Computed values

With r2SCAN, we obtain for AlSn3Cu2 (Fmm2) (-1.2% uniaxial strain along [010]) a computed bandgap of 0.00 eV.
Calculations on Hf3TaC2N2 (P4/mmm) (on the lattice of Hf3ZrC2N2) with HSE06 yield a computed bandgap of 0.00 eV.
Calculations on BiSAt (P2_1/m) with HSE03 yield a computed bandgap of 1.90 eV.
Calculations on Sn2HgMgAs3P (P1) (+1.5% biaxial strain in the (001) plane) with r2SCAN yield a computed bandgap of 0.22 eV.
With HSE06@PBE, we obtain for defect chalcopyrite Al2HgTe4 a computed bandgap of 1.83 eV.
Calculations on Al2BP3 (P3m1) with HSE06 yield a computed bandgap of 1.81 eV.
Calculations on BAl2As2Sb (Pm) with r2SCAN yield a computed bandgap of 1.19 eV.
With HSE06, we obtain for Sn2ZnCdAs4 (I-4) a computed bandgap of 0.45 eV.
With HSE06, we obtain for AgPtPd3Sr (R3m) a computed bandgap of 0.00 eV.
With HISS, we obtain for Ga5PAs3Sb (R3m) a computed bandgap of 0.95 eV.
Calculations on Cd3Zn2Se2Te3 (R3m) with HISS yield a computed bandgap of 1.56 eV.
With HSE06, we obtain for spinel ZnGa2O4 (Fd-3m) (-0.5% uniaxial strain along [111]) a computed bandgap of 4.41 eV.
With HSE06, we obtain for SnC (P4_2/mnm) a computed bandgap of 1.91 eV.
With LAK, we obtain for MgHg2SSe2 (Immm) a computed bandgap of 0.00 eV.
With HSE06, we obtain for ordered In0.4Al0.6P (Imm2) (on the lattice of In2Al3As5) a computed bandgap of 2.07 eV.
With TASK, we obtain for NbTi3Sb2P2 (P3m1) a computed bandgap of 0.00 eV.